Computed values

compound, space group, method, remark, maximum zone-center phonon frequency (no LO-TO splitting) [1/cm]
NbSiSb, #129, MACE-MPA-0 (machine-learned potential), without LO-TO splitting, 312
Ti₂RuSi₂, #127, PBEsol, without LO-TO splitting, 475
MgPt₈, #139, EAM (force field), without LO-TO splitting, 373
Ag₂Cu₇, #12, EAM (force field), without LO-TO splitting, 258
CsKZnSn, Ama2, PET-OMAD-S (machine-learned potential), without LO-TO splitting, 234
ScPd₄Ga₂Al, #166, PBEsol, without LO-TO splitting, 316
Ir₂CoAl, #156, MACE-MPA-0 (machine-learned potential), without LO-TO splitting, 306
ordered Ga₀.₈Al₀.₂P₀.₂Sb₀.₈, #44, PET-OMAD-S (machine-learned potential), without LO-TO splitting, 366
Mg₅TiIr₆, #71, PBEsol, without LO-TO splitting, 354
TaVRuAl, F-43m, PET-OMat-S (machine-learned potential), without LO-TO splitting, 314
CaPtPdGa₂, #129, PBEsol, without LO-TO splitting, 233
CaMg₅Pt₆, #65, PET-MAD-S 1.6 (machine-learned potential), without LO-TO splitting, 317
Pd₄Ag₅, #139, PET-OMAD-S (machine-learned potential), without LO-TO splitting, 178
ordered Ba₀.₅Ca₀.₅Au, #225, LDA, without LO-TO splitting, 161
SnHgS2, R-3m, PET-OMAD-S (machine-learned potential), without LO-TO splitting, 334
TaW₅Mo₆, #71, PBEsol, without LO-TO splitting, 265
IrCo₄Ni₃, #156, r²SCAN, without LO-TO splitting, 293
CaLa₂Ni₄Ga₂, #12, PET-OMat-S (machine-learned potential), without LO-TO splitting, 258
ordered Mg₀.₂Cd₀.₈Te, #160, MACE-MPA-0+D3(BJ) (machine-learned potential), without LO-TO splitting, 251
BaY₂O₂, #139, LDA, without LO-TO splitting, 516
InBP₂, #156, PET-OMat-S (machine-learned potential), without LO-TO splitting, 703
Pb₄SnS₅, #87, PBEsol, without LO-TO splitting, 207
MgLu₂TiO₆, #148, PBEsol, without LO-TO splitting, 708
CdHg4S5, Cm, PET-MAD-S 1.6 (machine-learned potential), without LO-TO splitting, 281